Calculated properties

Calculations on AgZn2InSe4 (space group Pmn21) with r²SCAN+rVV10 yield an enthalpy of formation of -0.7 eV/atom.

Calculations on the (101) face of Au2Ga3Al (space group P4/nmm) with DFT-r2SCAN yield a vacuum work function of 4.5 eV.

Calculations on LaAgSb2O5 (space group P21/c) with r²SCAN+rVV10 yield an average volume per atom of 15 A^3/atom.

With r²SCAN+rVV10, we obtain for PmTaBr8 (space group P21/c) an average volume per atom of 32 A^3/atom.

Calculations on Ba3YN3 (space group Cmc21) with DFT-r2SCAN yield an enthalpy of formation of -0.9 eV/atom.

Calculations on MgAlVO4 (space group Cmcm) with DFT-r2SCAN yield a ρ of 3.75 g/cc, an E_hull (compound itself excluded from the hull) of 148 meV atom⁻¹ and a cohesive energy of the solid of 5.91 eV/atom.

With r²SCAN+rVV10, we obtain for RuPoBr6 (space group R3) a computed direct band gap of 1.08 eV.

Calculations on Dy2Ti2O7 (space group C2/m) with B3LYP (remark: 4f moments left out) yield a net spin moment of 0.0 Bohr magnetons per atom.

Calculations on AlTa3N6 (space group I41/amd) with DFT-r2SCAN yield a net spin moment of 0.0 Bohr magnetons per atom.

Calculations on V3(PO4)2 (space group Cmce) with r²SCAN+U yield a max. atomic moment of 2.19 μ_B, a saturation magnetisation μ_0M_s of 0.00 T and an energy by which FM order is favored over the best competing order of -233 meV per magnetic atom.

With r²SCAN+rVV10, we obtain for Rb3CaY3Te7 (space group R3m) an average volume per atom of 36 A^3/atom.

With r²SCAN+U, we obtain for Cr4Ti5Si3O20 (space group P1) an E_hull (compound itself excluded from the hull) of 30 meV atom⁻¹.